Computed values

substitutional Cl at the O site in amorphous InGaZnO4 quenched at 270 K/ps, O site originally coordinated by three Zn at 1.89, 1.95 and 2.10 Å and one In at 2.17 Å by DFT (r2SCAN) (remark: a learned potential made the glass; not checked against measurements; one site in one model; includes a lasting rearrangement of the glass) → reaction energy Er for occupying the vacant O site from ½Cl2 (charge state going from 0 to +1, electron chemical potential at the CBM, negative if downhill) -2.84 eV, reaction energy Er for occupying the vacant O site from ½Cl2 (charge state going from +2 to +1, electron chemical potential at the CBM, negative if downhill) -3.04 eV
F on O's site in amorphous In-Ga-Zn oxide (In:Ga:Zn = 3:1:1), at an O site originally bonded to Zn at 2.00 Å, Zn at 2.06 Å, In at 2.12 Å, In at 2.21 Å by DD-PBE0 (remark: a learned potential made the glass; not checked against measurements; one site in one model) → reaction energy Er for occupying the vacant O site from ½F2 (charge state going from 0 to +1, electron chemical potential at the CBM, negative if downhill) -4.64 eV, reaction energy Er for occupying the vacant O site from ½F2 (charge state going from +2 to +1, electron chemical potential at the CBM, negative if downhill) -4.88 eV
F on O's site in amorphous In-Ga-Zn oxide (In:Ga:Zn = 3:2:1), at an O site originally bonded to Ga at 1.85 Å, Ga at 1.97 Å, In at 2.25 Å, In at 2.63 Å by DFT (r2SCAN) (remark: a learned potential made the glass; not checked against measurements; one site in one model) → reaction energy Er for occupying the vacant O site from ½F2 (charge state going from 0 to +1, electron chemical potential at the CBM, negative if downhill) -4.55 eV, reaction energy Er for occupying the vacant O site from ½F2 (charge state going from +2 to +1, electron chemical potential at the CBM, negative if downhill) -3.97 eV
fluorine substituting for oxygen in amorphous indium gallium zinc oxide (In:Ga:Zn = 2:1:1), parent site O, CN = 3: Ga (1.84 Å), Zn (1.86 Å), In (2.14 Å) by HSE06 (relaxed in HSE06) (remark: a learned potential made the glass; not checked against measurements; one site in one model; includes a lasting rearrangement of the glass) → reaction energy Er for occupying the vacant O site from ½F2 (charge state going from 0 to +1, electron chemical potential at the CBM, negative if downhill) -4.65 eV, reaction energy Er for occupying the vacant O site from ½F2 (charge state going from +2 to +1, electron chemical potential at the CBM, negative if downhill) -4.27 eV